{"compound": "V8Pt", "space_group": "I4/mmm", "system": "(101) surface, 8.6 Å film", "method": "HSE06", "density of electronic states g(E) within roughly 0.2 eV on either side of the Fermi level [states/eV per atom]": 0.722}
{"compound": "Nb₃Si₂", "space_group": "P4/mbm", "system": "Pt at the Si position, on 1 of 12 sublattice sites", "method": "PBEsol", "density of electronic states g(E) within roughly 0.4 eV on either side of the Fermi level [states/eV per atom]": 0.517}
{"compound": "AgCu2BiF8", "space_group": "I-4", "system": "neutral F vacancy (site 1 of 2), 24-atom cell", "method": "LDA", "calculated largest energy gap near the Fermi level [eV]": 2.334, "calculated E_gap (HOMO-LUMO) [eV]": 0.000}
{"compound": "(001) Au₂Al surface", "space_group": "I4₁/amd", "system": "film thickness 22.8 Å", "method": "v2-sregTM", "density of electronic states g(E) within roughly 0.2 eV on either side of the Fermi level [states/eV per atom]": 0.307}